With PBEsol+SOC, we obtain for Li₃As (P6₃/mmc) (fixed Li₃P cell) an electron effective mass m* of 0.27 m0.

With PBEsol, we obtain for Cu₂O (Pn3̄m) ((001) in-plane biaxial strain of -0.5%) an electron effective mass m* of 0.94 m0. In experiments on unstrained Cu2O (Pn-3m), the electron mass is 1 m_e.

Calculations on ordered Ga₀.₅Al₀.₅N (R3m) with r2SCAN yield an electron effective mass m* of 0.24 m0.

With PBEsol, we obtain for Ca2MgC3N6 (C2/m) an electron effective mass m* of 0.62 m0.